GGA-PBE gives wurtzite aluminum phosphide (P63mc) (+1% uniaxial strain parallel to [1-100]) an average strain perpendicular to the loading direction of -0.244 %.